Formula; Symmetry; Method; Energy spacing of the two uppermost valence bands [eV]
C4H12N2O8SeU; C2/m; r2SCAN+rVV10; 0.13
Nb2PaK3O9; P-3m1; DFT-r2SCAN; 0.00
Ag(NH3)CN; Pbcm; r2SCAN+rVV10; 0.02
Er2TbCs3S6; C2/m; r2SCAN+rVV10; 0.00
Rb3K2NpS6; C2/m; r2SCAN+rVV10; 0.00
SbI3Cl8; P-1; r2SCAN+rVV10; 0.26
Y6Sr7SeF30; R-3; DFT-r2SCAN; 0.00
Sr2GeTe2S2; P2_1/m; r2SCAN+rVV10; 0.59
PdGeSeS2; C2/m; r2SCAN+rVV10; 0.10
ScCuCaTe2S; Cmcm; DFT-r2SCAN; 0.02
Li3SbSe3; R3c; DFT-r2SCAN; 0.07
C2H2O4·2H2O; P2_1/c; r2SCAN+rVV10; 0.00